Computed values

Task: estimate the rev-vdW-DF2 with spin-orbit coupling result for 2L WSe2 (3R, AbA/BcB) (under a vertical pressure of 1 GPa, sites lettered from the bottom, anions in capitals) (remark: not checked against measurements).
Answer: valence band splitting at the K point (top two bands) 79 meV and V_top − V_bottom (mean electrostatic potential at each layer's atoms) -63.8 mV

Q: What does rev-vdW-DF2 with spin-orbit coupling give for the AbA BcB stacking state of parallel-aligned bilayer H-MoTe2 (under a vertical pressure of 8 GPa, sites lettered from the bottom, anions in capitals) (remark: not checked against measurements)?
A: The valence band splitting at the K point (top two bands) is 180 meV and the V_top − V_bottom (mean electrostatic potential at each layer's atoms) is -121.6 mV.